{"compound": "orthorhombic BaCO₃", "space_group": "Pnma", "system": "substitutional N on the O site (N(O)), site 4c at 0.09 0.25 0.6", "method": "r2SCAN with HSE06 band edges", "remark": "further charges may be stable", "acceptor ionization energy (-1/0) [eV]": 3.14, "acceptor level (-1/0) below Ec [eV]": 3.13}